First-principles data

| formula | symmetry | case | functional | remark | result |
|---|---|---|---|---|---|
| TiO2 | P42/mnm | (110) surface, rutile-type structure, 16.3 Å slab, relaxed in the 1×1 cell, cut between atomic planes 0.71 Å apart, with O outermost on both sides | r²SCAN | may depend on the slab's thickness; may be a surface state | energy to raise an electron from the highest filled state to the vacuum level 7.59 eV |
| surface reaction PH(ads) → H(ads) + P(ads) on Ru(0001) | - | - | optB88-vdW//rev-vdW-DF2 | the same calculation in rev-vdW-DF2 missed its lab check | intrinsic activation energy of the surface step, from the adsorbed reactant 0.14 eV |
| first transition state in the aqueous cleavage of the As-O bond of As(OH)2-OAs(OH)2 (a cluster model of the native oxide of a III-V compound of As) by acid hydrolysis with H3O⁺ | - | 3 further explicit waters, etchant at 1 mol/L, associative path; at this point: As-O forms | B3LYP-D4/C-PCM | - | distance between the central As and the leaving O 1.957 Å; abs(ν<sub>imag</sub>) 86 cm⁻¹; As-O distance (forming bond) 3.080 Å; angle between the forming bond and the leaving-group bond 165 deg |
| Si-Br cleavage by HF<sub>2</sub>⁻(aq) in SiH<sub>3</sub>-Br | - | associative pathway, 3 additional explicit waters, etchant concentration 1 mol/L | ωB97M-V/SMD//B3LYP-D4 | this method missed its lab check | relative Gibbs energy of the pre-reactive complex (25 °C, separated reactants as zero) 28.6 kJ mol⁻¹; ΔG(separated reactants → intermediate adduct) at 25 °C -27.9 kJ mol⁻¹; G<sub>rel</sub> of the product complex (25 °C, reference: infinitely separated reactants) -49.7 kJ mol⁻¹ |
| amorphous InGaZnO<sub>4</sub> with a low mass density of 4.75 g cm⁻³ | - | In atom (neighbours O at 2.06, 2.14, 2.14, 2.17 and 2.26 Å; nearest metal Zn at 3.20 Å; 5.04 Å from the defect) at an O vacancy (charge +1; the missing O was bonded to 1 In, 1 Ga and 1 Zn; nearest metals In at 1.7 Å, Zn at 1.9 Å, Ga at 2.7 Å, Zn at 2.9 Å and Zn at 3.6 Å) | LAK on r2SCAN geometries | a learned potential made the glass; this form is never the stable one in HSE06 | N<sub>s</sub>↑ − N<sub>s</sub>↓ in the atom's PAW sphere 0.005 electrons; p-electron spin moment of the atom within its PAW sphere 0.003 electrons; d spin density integrated over the atom's PAW sphere 0.001 electrons |
| wurtzite GaN | P63mc | F on N's site next to a vacancy of Ga, charge 0, spin 1/2, about C1 symmetry, nucleus: Ga with 4 N at 1.94 to 1.95 Å, 4.74 Å from the atom with the most spin | r2SCAN on HSE06 geometries | - | nuclear quadrupole coupling constant (NQCC) of gallium-69 1.53 MHz; net spin within the atom's Voronoi cell 0.003 electrons |
| the aqueous cleavage of the B-N bond of B(OH)2-NHSiH3 (a cluster model of SiBN) by HF with H3O⁺ | - | 3 further explicit waters, etchant at 1 mol/L, its parts already together, associative path | LC-ωPBE-D3(BJ)/SMD//B3LYP-D4 | this method missed its lab check | relative Gibbs energy of the pre-reactive complex (25 °C, separated reactants as zero) 30.6 kJ mol⁻¹; Gibbs free energy of the first transition state (B-F bond formation and H transfer) relative to the separated reactants at 25 °C 40.4 kJ mol⁻¹; ΔG(separated reactants → intermediate adduct) at 25 °C -15.0 kJ mol⁻¹; Gibbs energy at 25 °C of the second transition state, where the boron–nitrogen bond breaks, referenced to infinitely separated reactants 17.0 kJ mol⁻¹; G<sub>rel</sub> of the product complex (25 °C, reference: infinitely separated reactants) -28.9 kJ mol⁻¹ |
| single Pb atom on freestanding 1H-MoS<sub>2</sub> monolayer with an S divacancy formed by removing the top and bottom S atoms of one column | - | - | r2SCAN+rVV10 | not checked against measurements | through-sheet diffusion barrier from where the atom lands 4.55 eV |